Computed values

According to B3LYP-D4/C-PCM, the intermediate in the aqueous cleavage of the Si-O bond of Si(CH3)3-OSi(OH)3 (a cluster model of a silylated oxide or low-k film) by water (helped by ethylenediamine) (3 further explicit waters, etchant at 1 mol/L, associative path; at this point: adduct) has a Si–O(leaving group) distance of 1.942 Å.

According to B3LYP-D4/C-PCM, the first transition state of Si-O bond breaking in the aqueous etching of SiO$_2$ by H$_3$PO$_4$ (modeled with the Si(OSiH$_3$)$_2$F-OSiH$_3$ cluster) (3 further explicit waters, etchant at 1 mol/L, associative path; at this point: Si-O forms) has a Si–O(leaving group) distance of 1.617 Å, a magnitude of the imaginary vibrational frequency of 103 cm^-1, a length of the partially formed Si-O bond of 2.258 Å and an attack angle relative to the bond to the leaving group of 81 °.

At the B3LYP-D4/C-PCM level, the third intermediate in the aqueous cleavage of the Si-O bond of SiF3-OSi(CH3)3 (a cluster model of a silylated oxide or low-k film) by OH⁻ (3 further explicit waters, etchant at 1 mol/L, associative path; at this point: adduct) shows a Si–O(leaving group) distance of 2.001 Å.

According to B3LYP-D4/C-PCM, the second transition state in the aqueous cleavage of the Si-O bond of Si(OH)3-OB(OH)3⁻ (a cluster model of borosilicate glass) by H3PO4 (3 further explicit waters, etchant at 1 mol/L, associative path; at this point: H transfer) has a Si–O(leaving group) distance of 1.728 Å and a magnitude of the imaginary vibrational frequency of 539 cm^-1.